| Compound | Symmetry | System | Theory | Remark | Result | lab value |
|---|---|---|---|---|---|---|
| Ga1 Si1 Ta2 | P6₃/mmc | - | PET-OMAD-S (machine-learned potential) | - | V/N 17 Å^3/atom | - |
| Co10 Cu1 Fe1 | Cm | - | PET-OMat-S (machine-learned potential) | - | bulk modulus B 124 GPa | - |
| α-GeSe | Pnma | -0.75% uniaxial strain along [010] | r²SCAN | - | conduction-band effective mass 0.25 m0 | - |
| Cd1 In1 Pt1 | P4/nmm | - | PET-OMat-S (machine-learned potential) | - | V/N 23 Å^3/atom | - |
| orthorhombic MgSiN₂ | Pna2₁ | - | WC | - | orientationally averaged effective hole mass (harmonic average) 1.398 m0 | - |
| Bi1 Ga1 O3 | R3̄c | - | r²SCAN | - | conduction-band effective mass 0.43 m0 | - |
| Ni1 O4 V1 | C2/m | uniaxial strain ∥ [010]: +3%, transverse dimensions constant | r²SCAN | - | average nearest-neighbor distance ⟨dNN⟩ 1.767 Å; shortest V–neighbor distance in the first coordination shell 1.624 Å; distance from vanadium to the furthest atom in its first coordination sphere 1.700 Å | - |
| O1 Zn1 | - | -1.2% equibiaxial strain in (101̄0) | GGA-PBEsol | - | orientationally averaged effective hole mass (harmonic average) 0.436 m0; E_strained − E_unstrained 2.385 meV atom⁻¹; average in-plane stress (tensile positive) -2.147 GPa | unstrained O1 Zn1 (wurtzite, P63mc): hole mass = 0.6 m_e (298 K) |
| CsKGe2Sb2 | P3m1 | - | PET-OMat-S (machine-learned potential) | without LO-TO splitting | top zone-centre optical mode 209 cm⁻¹ | - |
| CH6N3O4Re | P-1 | - | r2SCAN+D3(BJ) | - | strong-absorption onset (α = 10 μm⁻¹) 4.608 eV; R(589 nm) 10.02 %; index of refraction n for 589 nm light 1.926; Im(ñ) at 589 nm 0.000; index of refraction n for 193 nm light 2.115; Im(ñ) at 193 nm 0.525 | - |
| C₁₄H₈AuAs₆O₂ | P1̄ | under an applied pressure of 3 GPa | LDA | - | density of states within about 0.4 eV of the Fermi energy 0.121 states/eV per atom | - |
| rhombohedral Lu₆MoO₁₂ | - | -3% [0001] uniaxial strain | r²SCAN | doubtful | conduction-band effective mass 4.23 m0 | - |
| Hf3 O10 V2 | R3̄m | - | r²SCAN | - | density 8.912 g/cm³; average nearest-neighbor distance ⟨dNN⟩ 2.085 Å; cell parameter a 3.492 Å; c-axis length 42.19 Å; avg. NN distance at the V site (8 neighbors) 2.081 Å | - |
| Mo1 O8 V2 | Cmm2 | +1% equibiaxial strain in (010) | GGA-PBEsol | - | orientationally averaged effective hole mass (harmonic average) 1.931 m0; E_strained − E_unstrained 1.291 meV atom⁻¹; average in-plane stress (tensile positive) 1.831 GPa | - |
| Al2 Li5 | C2/c | - | r²SCAN | - | V/N 17 Å^3/atom | - |
| Pb1 Sb2 Sr2 | Cmc2₁ | - | r²SCAN | - | softest optical mode frequency at q = 0 (negative if unstable) 39.01 cm⁻¹ | - |
| 1T-HfSe2 | P-3m1 | +1.5% uniaxial strain along [1-100] | r2SCAN+D3(BJ) | - | orientationally averaged effective hole mass (harmonic average) 0.553 m0; E_strained − E_unstrained 2.020 meV atom⁻¹; uniaxial tensile stress (negative in compression) 1.769 GPa | - |
| Y6N5F | C2/m | +1% biaxial strain in the (001) plane | GGA-PBEsol | - | computed electronic band gap 0.0 eV | - |
| Cu1 P1 S2 | R3m | - | GGA-PBEsol | - | V/N 18 Å^3/atom | - |
| Al2 O9 Sr3 Ti1 | P3̄m1 | - | r²SCAN | - | V/N 11 Å^3/atom | - |
| antiperovskite Y3TlC | Pm-3m | - | GGA-PBEsol | - | ΔHf -0.6 eV/atom | - |
| Ga2 La1 Zn4 | Cmmm | under an applied pressure of 20 GPa | HSE | - | density of states within about 0.2 eV of the Fermi energy 0.223 states/eV per atom | - |
| Li1 Pt1 V1 Zn1 | F4̄3m | - | HSE12+SOC | - | computed electronic band gap 0.8 eV | - |
| Co3 Cu1 Pt1 | R3m | - | SevenNet-0 (machine-learned potential) | - | isotropic shear modulus μ (Hill approximation) 55.68 GPa; VRH Young's modulus 152.9 GPa; C11 336.6 GPa; C12 189.6 GPa; C13 109.8 GPa; C33 324.8 GPa | - |